- Ga<sub>3</sub>AlO<sub>6</sub> (space group R3): a photodiode's simulation (drift-diffusion, with HSE06's gap and AMSET on r2SCAN's bands) saturation current density J<sub>sat</sub> 4001.2 A/cm², quantum efficiency η at λ = 193 nm 100 %